Computed values

According to r²SCAN, cubic LiMgPt in F-43m has an atomic volume of 18.7 A^3/atom.
At the PBE level, rhombohedral SSeTa in R3m shows an atomic volume of 23.5 A^3/atom.